Calculations on an O atom (bonded to 2 In, 1 Ga and 1 Zn; 2.88 Å from the defect) at interstitial H (charge -1; as H on metal; nearest metals Zn at 1.7 Å, In at 1.8 Å, In at 2.8 Å, Ga at 3.3 Å and Zn at 3.5 Å) in amorphous InGaZnO4 generated with a cooling rate of 3 K/ps with LAK on r2SCAN geometries (remark: such values missed their lab check; a learned potential made the glass; usually not the lowest form at this charge; the sign means little, as η is near 1) yield a ¹⁷O quadrupolar coupling constant C_Q of 2.45 MHz. Calculations on tetrakis(dimethylamido)hafnium adsorbed on a full inhibitor layer of diethyl sulfide (bound by Et2S → C2H5S* + C2H5*; 2.5 per nm²), less one molecule per cell, on clean Ru(0001) (lateral cell area 1.57 nm², under 10 Pa of gas) with transition-state theory on r2SCAN+rVV10 (remark: not checked against measurements; with estimated vibrations) yield a log10 of the equilibrium fractional coverage by the intact molecule at 250 °C, ignoring reactions of -3.9.